Calculated properties

formula, case, method, remark, result
neutral W atom interacting with a neutral Re atom in vacuum, "zero of energy at infinitely separated atoms, lowest electronic state obtained", scalar-relativistic r2SCAN, "not checked against measurements; lacks spin-orbit coupling, which matters here", interaction potential at an internuclear distance of 1.1 Å 159.7 eV; interaction potential at an internuclear distance of 1.2 Å 94.26 eV; interaction potential at an internuclear distance of 1.3 Å 54.28 eV; interaction potential at an internuclear distance of 1.4 Å 29.80 eV; interaction potential at an internuclear distance of 1.5 Å 14.93 eV; interaction potential at an internuclear distance of 1.6 Å 6.085 eV
CH₃C(C)CC(CH)CH₃ adsorbed on the Ru(101̄1) surface, -, rev-vdW-DF2, this method missed its lab check, formation energy ΔEf with respect to gaseous CH₄ and H₂ 4.75 eV
reaction MoF₅(gas) + 5/2 H₂O(gas) ⟶ Mo(solid) + 5/4 O₂(gas) + 5 HF(gas), -, RPBE//rev-vdW-DF2, "this method missed its lab check, putting depositions too far uphill", "electronic energy change of the reaction, ΔE 6.57 eV; ΔrG at 200 °C, pi = 1 bar for every gas 4.85 eV; ΔrG at 300 °C, pi = 1 bar for every gas 4.52 eV; ΔrG at 400 °C, pi = 1 bar for every gas 4.19 eV"
hydroxylated alpha-Al₂O₃ (0001) carrying 15.3 × 10¹⁴ bridging OH/cm², "band of the O-H stretch of hydrogen-bonded OH bonded to two Al (the higher in wavenumber of 2 such; one mode per cell) at the reacting site after the step O-H* + MoCl5 → O-MoCl4* + HCl, computational cell 1.4 nm² in area", PBEsol, such values missed their lab check in r2SCAN+rVV10; the product may have lower forms, harm. freq. 3430 cm⁻¹